Computed values

* intermetallic RhIn2 [Pnma]: BEEF-vdW density of states within about 0.4 eV of the Fermi level 0.409 states/eV per atom, energy relative to the Fm-3m structure -22.57 meV/atom
* palladium platinum boride (PdPtB) [Pmn21]: vdW-DF-cx density of states within about 0.4 eV of the Fermi level 0.269 states/eV per atom